First-principles data

* K4Li2AsP (space group Amm2), ε_biaxial = -3%, strain plane (001) in the ordered-cell basis: PBE cell parameter a 5.759 Å, b-axis lattice constant 9.727 Å, c-axis lattice parameter 8.213 Å
* Ta2VC3 (space group Immm), (001) face, 9.1 Å thick film: PBE (remark: doubtful: it includes the strain energy of another functional's geometry) γ_surf 3.4 J m-2
* ZrTiO4 (space group C2/m), (100) surface, 10.3 Å film: PBEsol ionization energy 6.1 eV
* PtNiGe2 (space group Pmn21): r²SCAN volume 15 A^3/atom